formula	symmetry	method	plasma frequency [eV]	rms Fermi velocity [×10⁵ m/s]	resistivity times mean free path [×10⁻¹⁶ Ω m²]	lowest plasma frequency [eV]	highest plasma frequency [eV]	resistivity times mean free path along best axis [×10⁻¹⁶ Ω m²]
Nb3Mo2Ru	P4/mmm	r2SCAN	5.62	5.03	9.06	4.82	5.98	8.23